When the silicon-niobium pair (SiZr–NbZr) in monoclinic zirconium(IV) oxide (space group P2₁/c) (charge 0, spin 1/2, about C1 symmetry, nucleus: Zr with 7 O at 2.03 to 2.31 Å, 3.94 Å from the atom with the most spin) is calculated with PBEsol on HSE06 geometries (remark: hardly checked against measurements for such a metal; the isotropic part lacks core polarization), the axial hyperfine parameter b of ⁹¹Zr (defined by A∥ = a + 2b) is -0.64 MHz.

When an O atom (bonded to 2 In and 2 Ga at 1.88 to 2.27 Å) in amorphous In-Ga-O with In:Ga = 1:2 (defect-free, quenched sample 4) is calculated with r2SCAN with semicore states (remark: such values missed their lab check; a learned potential made the glass), the ¹⁷O quadrupole coupling C_Q (eQV_zz/h) is 1.74 MHz.

When one impact of a neutral 50 eV Ar atom on clean Cu(111) surface (incident along the normal, on a line that passes 1.39 Å from Cu at the top and 1.43 Å from Cu at the top, slab at 0 K, depths below the host's highest atom, negative above it) is calculated with r2SCAN molecular dynamics (remark: one trajectory, not a mean), the depth of the projectile at t = 29.2 fs is 0.14 Å, the depth of the projectile at t = 38.8 fs is 0.82 Å, the depth of the projectile at t = 70.4 fs is 0.22 Å, the depth of the projectile at t = 108.5 fs is -1.05 Å, the depth of the projectile at t = 126.2 fs is -1.70 Å and the depth of the projectile at t = 160.7 fs is -2.99 Å.

We ran r2SCAN+rVV10 on t-PbTiO₃(001) (space group P4mm) between Ru-terminated RuAl(001) electrodes in short circuit (16 cation planes thick, ending in TiO2 below and PbO above, CsCl-type RuAl strained to fit the film, abrupt single-domain model) (remark: not checked against measurements; the electrode is strained by up to 8.0%; an energy is sensitive to spin) and found that its energy difference between polarization states (up minus down) is 0.42 J m-2.

When a surface F atom (bonded to Hf, and to Zr of the adsorbate; 0.6 Å below the adsorbate-free surface's top heavy atom) beside intact adsorbed ZrCl4 on surface-fluorinated (1̄11)-oriented monoclinic HfO₂ (fluorine areal density 18.3 nm⁻²) (coverage 0.76 per nm²) is calculated with PBEsol ΔSCF on r2SCAN+rVV10 geometries (remark: its lab check passed, but had no case like this; the surface is metastable, as it has a lower form; partly dissociated, with a bond stretched by over 18%), the EB(F 1s) (adsorbate-free surface E_vac = 0, calibrated to one experimental line) is 691.28 eV.

We ran rev-vdW-DF2 on Hf(cyclo[C(CH2)CHCHCHCH])(CH3O)(MeCp)(CH3) adsorbed on Hf/N-terminated HfN(100) (remark: an adsorbate's ring lies on the surface, and has nearly left its metal) and found that its d_min(Hf–N), adsorbate Hf to surface N is 2.23 Å, its minimum Hf(ads)-Hf(surf) bond distance is 3.13 Å, its d_min(C–Hf), adsorbate C to surface Hf is 2.40 Å, its d_min(H–Hf), adsorbate H to surface Hf is 2.23 Å, its d_min(O–Hf), adsorbate O to surface Hf is 2.12 Å and its longest intra-adsorbate Hf-C bond length is 2.64 Å.

We ran ωB97X-D3(BJ) on the gas-phase reaction B(CH₃)₂(OCH₃) + CH₃OH → B(CH₃)(OCH₃)₂ + CH₄ and found that its first reactant's reacting B–C bond length is 1.58 Å, its Mayer bond order (MBO) of the reactive B–C bond in the first reactant is 1.18, its B partial charge in the first reactant (Hirshfeld scheme) is 0.22 e, its r(H-O) for the reacting bond of reactant 2 is 0.96 Å and its Mayer bond order (MBO) of the reactive H–O bond in the second reactant is 0.98.

We ran DFT (r2SCAN) on Zn on Si's site next to interstitial C in diamond cubic Si (space group Fd-3m) (net spin 1 μB at charge -1 and 0 μB at charge -2, in a metastable form at charge -1) (remark: the same atoms are lower as another defect; such energies were too low in their lab check) and found that its vertical photoionization energy for electron emission from charge state -2 is 0.08 eV and its classical (Franck-Condon) emission energy for radiative hole capture at charge -2 is 0.69 eV.

We ran PBEsol ΔSCF on r2SCAN+rVV10 geometries on a C atom (bonded to 3 H and In; one of 2 alike) of intact adsorbed InMe2(OiPr) on α-cristobalite SiO₂(101) with 4.9 Q³ silanols/nm² (coverage 0.61 per nm²) (remark: its lab check passed, but had no case like this; at best metastable, as a reacted form is lower) and found that its EB(C 1s) (adsorbate-free surface E_vac = 0, calibrated to one experimental line) is 289.41 eV.

We ran HISS on a-In-Sn-Zn-O (In:Sn:Zn = 3:1:2) containing an H_i defect (remark: a learned potential made the glass; not checked against measurements) and found that its SD over sites of the lowest one-hop proton transfer barrier to another O, charge state +1 is 0.23 eV.

We ran DFT (r2SCAN) on the B-F pair (interstitial B and F off-centre on a vacant Mo site) in cubic Mo (molybdenum) (space group Im3̄m) (108-site supercell, 3.09 Å apart, sharing 2 host neighbours, B beside 6 Mo, F beside 5 Mo) and found that its off-centre shift of fluorine relative to its lattice site is 1.09 Å.

When an In atom (neighbours O at 2.13, 2.15, 2.22, 2.36 and 2.64 Å; H at 1.70 Å; nearest metal Zn at 2.87 Å; 1.7 Å from the defect) at interstitial H (charge -1; as H on metal; nearest metals In at 1.7 Å, Ga at 2.5 Å, Ga at 3.1 Å, Ga at 3.1 Å and In at 3.2 Å) in amorphous In-Ga-Zn oxide (In:Ga:Zn = 1:2:1) is calculated with HSE06 on r2SCAN geometries (remark: such values missed their lab check, which had only other elements; a learned potential made the glass; usually not the lowest form at this charge), the ¹¹⁵In nuclear quadrupole coupling constant (C_Q) is -505 MHz and the quadrupolar asymmetry is 0.56.